DFT results

| Formula | Symmetry | System | Theory | Result |
|---|---|---|---|---|
| ZnSbAs | P3m1 | - | PBEsol | N(E) within ~0.2 eV of E$_{F}$ 0.378 states/eV per atom; G$_{H}$ 32.91 GPa; Hill Young's modulus E$_{H}$ 85.17 GPa; C$_{11}$ 114.5 GPa; C$_{12}$ 40.28 GPa; C$_{13}$ 54.82 GPa |
| Ga$_{4}$N$_{2}$PAs | Cm | - | MS-B86bl | N(E) within ~0.2 eV of E$_{F}$ 0.097 states/eV per atom |
| La$_{2}$PdCdSb$_{2}$O$_{2}$ | P$\bar{4}$m2 | on the lattice of La2PdZnSb2O2 | r2SCAN | N(E) within ~0.2 eV of E$_{F}$ 0.287 states/eV per atom |
| scandium arsenide (ScAs) | P6$_{3}$/mmc | on the lattice of ScSb | LDA | N(E) within ~0.2 eV of E$_{F}$ 0.201 states/eV per atom; ⟨v$_{F}$⟩ 3.867 10⁵ m/s |
| B2 rhodium aluminide | - | -1.5% biaxial strain in the (001) plane | r2SCAN | N(E) within ~0.2 eV of E$_{F}$ 0.298 states/eV per atom; ⟨v$_{F}$⟩ 5.435 10⁵ m/s; strain energy 6.871 meV per atom |
| Ru2Ir3Co | Amm2 | +2% uniaxial strain along [100], other dimensions held | LDA | N(E) within ~0.2 eV of E$_{F}$ 1.144 states/eV per atom; spin polarization near E$_{F}$ 1.82 %; largest single-site spin moment (m$_{max}$) 0.689 Bohr magnetons |
| BaSrRhGe | R3m | - | PBEsol | N(E) within ~0.2 eV of E$_{F}$ 1.099 states/eV per atom |
| Zr$_{3}$Ti$_{3}$GaBi$_{2}$ | P$\bar{6}$2m | +2.4% biaxial strain in the (0001) plane | PBEsol | N(E) within ~0.2 eV of E$_{F}$ 0.470 states/eV per atom; strain energy 12.86 meV per atom; mean in-plane stress σ$_{∥}$ (positive = tensile) 3.989 GPa |